Calculated properties

compound & system & functional & remark & result \\
\hline
the aqueous oxidation of the Si-Si bond of Si(SiH3)2(OH)-SiH3 (a cluster model of silicon) by H2O2 & 1 further explicit water, etchant at 1 mol/L, an alternative to the lowest path found, one-step oxidation & ωB97M-V/SMD//B3LYP-D4 & this method missed its lab check; probably too high, as this functional overestimates saddles with a long O-O bond & ΔG‡(25 °C, largest rise from reactants or any earlier minimum) 136.7 kJ mol⁻¹ \\
(2×1) phase of H-covered Si(001) & reaction SiH3(g) + H* → SiH4(g) (abstraction by a radical) at a surface Si atom, surface cell area 2.36 nm² & rev-vdW-DF2//r2SCAN+rVV10 & r2SCAN+rVV10 missed its lab check on barriers; a barrierless path may exist & E$_a$ (relative to the adsorbed state) 0.02 eV; TS energy vs. separated reactants -0.20 eV; barrier for the back reaction of the adsorbed products 0.56 eV; overall reaction barrier, maximum energy rise from any state to a subsequent state, including product desorption 0.23 eV \\
the Al adatom on Al/Cu-terminated D513 Cu2Al3(10-10) & ideal cut, lowest-energy termination & RPBE + transition-state theory with r2SCAN vibrations & the same calculation in r2SCAN missed its lab check on pure metals' adatoms; this ideal face wouldn't be stable in equilibrium & log10[D$_d$ (cm²/s)] across [010] at T = 300 °C -6.3 \\
InGaZnO$_4$ (amorphous) & Zn atom (bonded to 4 O; to 5 O without the defect; 2.34 Å from the defect) at interstitial H (charge +1; as a hydroxyl; nearest metals Zn at 2.3 Å, Zn at 2.3 Å, Zn at 2.6 Å, Zn at 2.6 Å and In at 2.8 Å) & LAK on r2SCAN geometries & such values missed their lab check; a learned potential made the glass & ⁶⁷Zn quadrupolar coupling constant C_Q 19.7 MHz \\
reaction [Fe(H$_2$O)$_6$]²⁺ + C$_5$H$_7$O$_2$⁻ ⇌ [Fe(C$_5$H$_7$O$_2$)(H$_2$O)$_4$]⁺ + 2 H$_2$O in aqueous solution & ligand, in any protonation state: acetylacetonate & ωB97M-V/SMD//B3LYP-D4 with no outer waters & this method missed its lab check; the method's mean absolute error on like measurements is 8.1 log units & log10 of the complex formation constant at 25 °C 14.8; Δ$_r$G⦵(25 °C) -84.7 kJ mol⁻¹ \\
Al,Ti-codoped polar orthorhombic (Pca2_1) HfO$_2$ with Al on 12.5% and Ti on 6.25% of the cation sites and compensating vacancies on 3.12% of the O sites & unstressed, disorder represented by a single Hf$_{26}$Al$_4$Ti$_2$O$_{62}$ quasirandom cell & r2SCAN+rVV10 & the polar phase is strongly distorted & average Bader charge of Al 2.59 e; average Bader charge of Hf 2.72 e; average Bader charge of Ti 2.34 e; average Bader charge of O -1.39 e \\
theta-aluminium oxide & H$_\text{i}$, at the lowest point of the migration energy curve & r²SCAN & not checked against measurements & lowest principal value of the defect elastic dipole, q = -1, Fermi energy at the valence-band maximum (expansion positive) 2.2 eV; intermediate principal value of the force dipole tensor (elastic dipole, positive for dilation of the crystal) in the -1 charge state, E$_F$ at the valence band top 6.8 eV; P$_{max}$(q = -1, E$_F$ = E$_{VBM}$), largest eigenvalue of the elastic dipole tensor (positive = expansion) 12.5 eV \\
an O vacancy with added 2 H near the interface of amorphous HfO2 on amorphous InGaZn4O7 & 2.7 Å into the amorphous InGaZn4O7 from interface 1 & r²SCAN & one site in one model; includes a wider rearrangement of the stack; a lower structure may be missing; the passivant doesn't stay bonded at the defect; not checked against measurements & passivation reaction energy referenced to H$_2$ molecules, with the Fermi level at mid-gap of amorphous InGaZn$_4$O$_7$ (negative = exothermic) -3.01 eV \\